Computed values

Co2Ni [I4/mmm] was studied in r2SCAN, where its calculated density equals 9.13 g/cm3, its signed distance to the hull of all other phases (positive above) equals 30 meV per atom, its crystal binding energy relative to isolated atoms equals 4.69 eV/atom and its DOS at the Fermi level equals 0.78 per eV per atom. Within PBEsol, TbTa2Os2 [I4/mmm] is found to have a calculated density of 14.98 g/cm3, a signed distance to the hull of all other phases (positive above) of 68 meV per atom and a DOS at the Fermi level of 0.56 per eV per atom. Within r2SCAN, Dy4CrGa12 [Im-3m] is found to have a calculated density of 8.07 g/cm3, a signed distance to the hull of all other phases (positive above) of 19 meV per atom and a DOS at the Fermi level of 0.31 per eV per atom. Na3Sr9Rh2 [P-3m1] was studied in r2SCAN, where its calculated density equals 2.78 g/cm3, its signed distance to the hull of all other phases (positive above) equals 5 meV per atom, its crystal binding energy relative to isolated atoms equals 2.28 eV/atom and its DOS at the Fermi level equals 0.63 per eV per atom.